First-principles data

Task: estimate the PBEsol on r²SCAN+rVV10 geometries result for a freestanding (010)-oriented antipolar Pbca Hf₀.₅Zr₀.₅O₂ thin film with a thickness of 6 cation layers (Miller indices referred to a 10.0 × 5.2 × 5.1 Å cell, alternating Hf and Zr planes, 2 O each replaced by 2 F per surface per 51 Å² cell) (remark: not checked against measurements; the bare film is only metastable).
Answer: energy change from the bare film (per O replaced by 2 F, taking up HF and giving off H2O, negative if favorable) -2.711 eV

Task: estimate the one-shot HSE06 on r²SCAN+rVV10 orbitals and geometries result for a free-standing (101) film of 8 cation layers cut from polar orthorhombic (Pca21) HfO2 (polar axis c, with 1 HF taken up on each face per 36 Å² cell) (remark: not checked against measurements; includes the effect of the field from its faces' net charge; the bare film is only metastable; it may have no barrier to the lower form; only metastable).
Answer: energy change from the bare film (per HF taken up, negative if favorable) -2.901 eV